Simulation summary

CaZnBiF in P-6m2, pressure: 6 GPa by GGA-PBEsol => cell length a 5.115 Å, unit-cell edge length c 4.708 Å, density 5.191 g/cm³, mean NN distance 2.354 Å, average distance from the Bi site to its 2 nearest neighbors 2.354 Å